Calculated properties

HSE06 run on beta-gallium oxide, technetium substitutional on gallium, charge +2, spin 1, on the Ga site with 6 O at a mean 2.00 Å, about C1 symmetry, nucleus: Ga with 4 O at 1.81 to 1.93 Å, 3.4 Å from the atom with the most spin finished: quadrupole coupling eQVzz/h of ⁶⁹Ga = 36.5 MHz, field-gradient asymmetry η = 0.14, net spin on the atom (in its Voronoi cell) = 0.007 electrons, net s spin on the atom (in its PAW sphere) = 0.003 electrons, net p spin on the atom (in its PAW sphere) = 0.006 electrons, net d spin on the atom (in its PAW sphere) = 0.001 electrons
HSE06 run on wurtzite GaN (P63mc), Fe on Ga's site next to Ge on Ga's site, charge +1, spin 5/2, about Cs symmetry, nucleus: Ga with 4 N at 1.94 to 1.95 Å, 3.18 Å from the atom with the most spin, mean of 2 alike (remark: the sign means little, as η is near 1) finished: quadrupole coupling eQVzz/h of ⁶⁹Ga = 3.57 MHz, field-gradient asymmetry η = 0.97